DFT results

Ca5Sn2Sb6 (No. 55) by r2SCAN+rVV10 -> mean atoms-in-molecules (AIM) basin volume for Ca 15.3 Å^3, mean atoms-in-molecules (AIM) basin volume for Sn 28.5 Å^3, mean atoms-in-molecules (AIM) basin volume for Sb 43.8 Å^3
BaMg2Ga (No. 129) by DFT (r2SCAN) -> interband imaginary permittivity ε″ at 3 eV 8.7, interband imaginary permittivity ε″ at 5 eV 2.9
Rb2USi4O12 (No. 2) by r2SCAN shifted to the HSE06 gap+SOC -> direct absorption onset at α = 1 μm⁻¹ 5.05 eV, calculated excess of the optical onset over the energy gap 0.49 eV, direct absorption onset at α = 10 μm⁻¹ 6.19 eV, α at 589 nm (direct transitions only) 0.00 per μm, ideal solar cell efficiency η (thickness L = 0.5 μm, direct absorption) 0.0 %
RbCrGeS3 (P21/m) by r2SCAN shifted to the HSE06 gap -> long-wavelength limit of the optical refractive index n∞ 2.69, ε_inf 7.24, 589 nm refractive index 3.07, static electronic birefringence 0.617, birefringence at 589 nm 0.813, direct absorption onset at α = 1 μm⁻¹ 1.60 eV